[r2SCAN+rVV10] organosilicate glass (SiCOH) with 25% of its bridges as Si-CH2-Si (Si32C16O48H32 model), reaction Si-O + NH3 → Si-NH2 + H-O of one molecule with one Si-O bond, at the saddle point for breaking a typical 1.62 Å bond between the Si under attack (4 O neighbors) and the leaving O (2 Si neighbors, bond angle 144°) (remark: the glass is a bond-switching model): Bader charge on Si at the site of attack = 3.24 e, leaving O Bader charge = -1.52 e, Bader charge on the N atom of the molecule = -1.53 e, Bader charge of the transferred hydrogen = 0.63 e
[r2SCAN+rVV10] glassy SiO2, reaction Si-O + HF → Si-F + H-O of one molecule with one Si-O bond, in the product structure for one 1.63 Å bond of the attacked SiO4 unit, selected for low transition-state energy, the leaving O bridging 2 Si at an angle of 125° (remark: a learned potential made the glass): Bader charge on Si at the site of attack = 3.26 e, leaving O Bader charge = -1.47 e, Bader charge on the F atom of the molecule = -0.84 e, Bader charge of the transferred hydrogen = 0.68 e
[r2SCAN+rVV10] hydrogenated amorphous SiCN with 39 atomic percent hydrogen (simulated as Si36N22C28H54), reaction Si-N + CH3OH → Si-OCH3 + H-N of one molecule with one Si-N bond, at one 1.72 Å bond picked as typical, with the attacked Si bonded to 2 N and 2 C, and the leaving N to 3 Si at angles of 113° and 121° to the bond, at the transition state (remark: the glass is a bond-switching model; the attacked bond doesn't fully break): Bader charge on Si at the site of attack = 2.94 e, leaving N Bader charge = -2.13 e, Bader charge on the O atom of the molecule = -1.28 e, Bader charge of the transferred hydrogen = 0.52 e
[r2SCAN+rVV10] a-SiOCN containing 11 at.% H (Si40O40N18C10H14 cell), reaction Si-O + H2O → Si-OH + H-O of one molecule with one Si-O bond, product structure, for one Si–O bond (1.68 Å, Si–O–Si angle 133°) chosen for a low-lying TS, with 2 O and 2 C around the attacked Si and 2 Si around the leaving O (remark: the glass is a bond-switching model; the attacked bond doesn't fully break): Bader charge on Si at the site of attack = 3.01 e, leaving O Bader charge = -1.50 e, Bader charge on the O atom of the molecule = -1.47 e, Bader charge of the transferred hydrogen = 0.65 e
[r2SCAN+rVV10] hydrogenated amorphous silicon-carbon alloy (a-SiC:H) with 42 at.% H (model composition Si40C44H60), reaction Si-H + H2O → Si-OH + H2 of one molecule with one Si-H bond, at one 1.48 Å bond picked as typical, with the attacked Si bonded to H at 1.48, C at 1.85, C at 1.87 and C at 1.89 Å, and the leaving H to 1 Si, before the molecule comes (remark: the glass is a bond-switching model): Bader charge on Si at the site of attack = 2.75 e, leaving H Bader charge = -0.66 e
[r2SCAN+rVV10] amorphous organosilicate dielectric (SiCOH) averaging 0.67 methyl groups per silicon atom (simulated as Si27C18O45H54), reaction Si-CH3 + HF → Si-F + CH4 of one molecule with one Si-CH3 bond, at one 1.83 Å bond picked for a low transition state, with the attacked Si bonded to 3 O and 1 C, and the leaving C to 3 H and 1 Si at angles of 109°, 110° and 113° to the bond, before the molecule comes (remark: the glass is a bond-switching model): Bader charge on Si at the site of attack = 3.16 e, leaving C Bader charge = -0.79 e
[r2SCAN+rVV10] borophosphosilicate glass with a 3:2:14 molar ratio of boron to phosphorus to silicon (model composition Si28B6P4O75), reaction Si-O + HF → Si-F + H-O of one molecule with one Si-O bond, at one 1.61 Å bond picked for a low product, with the attacked Si bonded to 4 O, and the leaving O to 1 B and 1 Si at an angle of 130° to the bond, before the molecule comes (remark: the glass is a bond-switching model): Bader charge on Si at the site of attack = 3.26 e, leaving O Bader charge = -1.63 e
[r2SCAN+rVV10] a-SiOₓ (x = 1.5, Si44O66 model), reaction Si-Si + HF → Si-F + H-Si of one molecule with one Si-Si bond, at one 2.42 Å bond picked for a low transition state, with the attacked Si bonded to 2 O and 2 Si, and the leaving Si to 2 O and 2 Si at angles of 101°, 105° and 125° to the bond, before the molecule comes (remark: the glass is a bond-switching model): Bader charge on Si at the site of attack = 1.68 e, leaving Si Bader charge = 1.64 e
[r2SCAN+rVV10] glassy Al2SiO5, reaction Si-O + H2O → Si-OH + H-O of one molecule with one Si-O bond, one 1.61 Å bond taken as typical, in a 144° Si–O–Si linkage with 4 O on the attacked Si and 2 Si on the leaving-group O, reactant state with the molecule nearby (remark: a learned potential made the glass; other bonds change too): Bader charge on Si at the site of attack = 3.25 e, leaving O Bader charge = -1.64 e, Bader charge on the O atom of the molecule = -1.39 e, Bader charge of the transferred hydrogen = 0.68 e
[r2SCAN+rVV10] Si52N56H16 model of Si-rich a-SiN:H with 13% hydrogen content, reaction Si-H + HF → Si-F + H2 of one molecule with one Si-H bond, at one 1.47 Å bond picked for a low transition state, with the attacked Si bonded to 1 H and 3 N, and the leaving H to 1 Si, in the product (remark: the glass is a bond-switching model): Bader charge on Si at the site of attack = 3.16 e, Bader charge on the F atom of the molecule = -0.87 e
[r2SCAN+rVV10] Si30C10O55H30 supercell representing OSG (SiCOH) with 1 terminal methyl per 3 Si, reaction Si-O + NH3 → Si-NH2 + H-O of one molecule with one Si-O bond, at one 1.63 Å bond picked for a low product, with the attacked Si bonded to 3 O and 1 C, and the leaving O to 2 Si at an angle of 151° to the bond, before the molecule comes (remark: the glass is a bond-switching model): Bader charge on Si at the site of attack = 3.15 e, leaving O Bader charge = -1.65 e
[r2SCAN+rVV10] hydrogenated amorphous silicon carbonitride (SiCN:H) with 21% H (modelled as Si46N32C26H28), reaction Si-C + HF → Si-F + H-C of one molecule with one Si-C bond, at one 1.88 Å bond picked as typical, with the attacked Si bonded to 4 C, and the leaving C to 1 H and 3 Si at angles of 92°, 113° and 137° to the bond, before the molecule comes (remark: the glass is a bond-switching model): Bader charge on Si at the site of attack = 2.69 e, leaving C Bader charge = -2.15 e
[r2SCAN+rVV10] amorphous Hf2Si2O5N2, reaction Si-N + H2O → Si-OH + H-N of one molecule with one Si-N bond, at one 1.78 Å bond picked for a low transition state and for a low product, with the attacked Si bonded to 3 O and 1 N, and the leaving N to 3 Si at angles of 116° and 120° to the bond, in the product (remark: a learned potential made the glass): Bader charge on Si at the site of attack = 3.25 e, leaving N Bader charge = -2.04 e, Bader charge on the O atom of the molecule = -1.51 e, Bader charge of the transferred hydrogen = 0.51 e
[r2SCAN+rVV10] a-SiBCN containing 8 at.% H (Si28B24N54C8H10 cell), reaction Si-N + H2 → Si-H + H-N of one molecule with one Si-N bond, at one 1.86 Å bond picked for a low transition state, with the attacked Si bonded to 3 N and 1 C, and the leaving N to 3 Si at angles of 107° and 119° to the bond, with the molecule beside it, before it reacts (remark: the glass is a bond-switching model): Bader charge on Si at the site of attack = 2.90 e, leaving N Bader charge = -2.25 e, partial charge (Bader) on the attacking H of the molecule = -0.02 e, Bader charge of the transferred hydrogen = 0.02 e
[r2SCAN+rVV10] amorphous Si4O5N2, reaction Si-O + HF → Si-F + H-O of one molecule with one Si-O bond, at one 1.65 Å bond picked for a low product, with the attacked Si bonded to 2 O and 2 N, and the leaving O to 2 Si at an angle of 91° to the bond, before the molecule comes (remark: a learned potential made the glass): Bader charge on Si at the site of attack = 3.13 e, leaving O Bader charge = -1.62 e
[r2SCAN+rVV10] amorphous Zn2SiO4, reaction Si-O + HF → Si-F + H-O of one molecule with one Si-O bond, at one 1.61 Å bond picked as typical, with the attacked Si bonded to 4 O, and the leaving O to 1 Si and 2 Zn at angles of 130° and 139° to the bond, before the molecule comes (remark: a learned potential made the glass): Bader charge on Si at the site of attack = 3.22 e, leaving O Bader charge = -1.50 e
[r2SCAN+rVV10] amorphous HfSiO4, reaction Si-O + H2 → Si-H + H-O of one molecule with one Si-O bond, at one 1.65 Å bond picked as typical, with the attacked Si bonded to 4 O, and the leaving O to 1 Si and 2 Hf at angles of 95° and 127° to the bond, with the molecule beside it, before it reacts (remark: a learned potential made the glass): Bader charge on Si at the site of attack = 3.23 e, leaving O Bader charge = -1.51 e, partial charge (Bader) on the attacking H of the molecule = -0.02 e, Bader charge of the transferred hydrogen = 0.02 e
[r2SCAN+rVV10] SiO2 (amorphous, Si:OH = 6:1, model formula Si36O75H6), reaction Si-OH + HF → Si-F + H2O of one molecule with one Si-OH bond, at one 1.61 Å bond picked as typical, with the attacked Si bonded to 4 O, and the leaving O to 1 H and 1 Si at an angle of 124° to the bond, at the transition state (remark: the glass is a bond-switching model; the highest of 2 saddles): Bader charge on Si at the site of attack = 3.27 e, leaving O Bader charge = -1.41 e, Bader charge on the F atom of the molecule = -0.81 e, Bader charge of the transferred hydrogen = 0.69 e
[r2SCAN+rVV10] methylated silica glass (SiCOH) with equal numbers of methyl groups and Si atoms (simulation cell Si22C22O33H66), reaction Si-O + H2O → Si-OH + H-O of one molecule with one Si-O bond, at one 1.62 Å bond picked for a low transition state, with the attacked Si bonded to 3 O and 1 C, and the leaving O to 2 Si at an angle of 152° to the bond, before the molecule comes (remark: the glass is a bond-switching model): Bader charge on Si at the site of attack = 3.16 e, leaving O Bader charge = -1.65 e
[r2SCAN+rVV10] SiCO glass without hydrogen (carbon content 9 at.%, represented by Si42C10O64), reaction Si-C + NH3 → Si-NH2 + H-C of one molecule with one Si-C bond, at one 2.05 Å bond picked for a low transition state, with the attacked Si bonded to 2 O and 2 C, and the leaving C to 4 Si at angles of 100°, 101° and 113° to the bond, in the product (remark: the glass is a bond-switching model): Bader charge on Si at the site of attack = 3.08 e, leaving C Bader charge = -2.14 e, Bader charge on the N atom of the molecule = -1.61 e, Bader charge of the transferred hydrogen = 0.06 e
[r2SCAN+rVV10] fluorosilicate glass (SiOF) with 7% F (modelled as Si36F8O68), reaction Si-F + H2O → Si-OH + HF of one molecule with one Si-F bond, at one 1.58 Å bond picked as typical, with the attacked Si bonded to F at 1.58, O at 1.60, O at 1.62 and O at 1.62 Å, and the leaving F to 1 Si, at the transition state (remark: the glass is a bond-switching model): Bader charge on Si at the site of attack = 3.27 e, leaving F Bader charge = -0.80 e, Bader charge on the O atom of the molecule = -1.40 e, Bader charge of the transferred hydrogen = 0.69 e
[r2SCAN+rVV10] glassy Si2N2O, reaction Si-N + HBr → Si-Br + H-N of one molecule with one Si-N bond, at one 1.75 Å bond picked as typical, with the attacked Si bonded to 2 O and 2 N, and the leaving N to 3 Si at angles of 131° and 132° to the bond, at the transition state (remark: a learned potential made the glass): Bader charge on Si at the site of attack = 2.96 e, leaving N Bader charge = -1.96 e, Bader charge on the Br atom of the molecule = -0.56 e, Bader charge of the transferred hydrogen = 0.40 e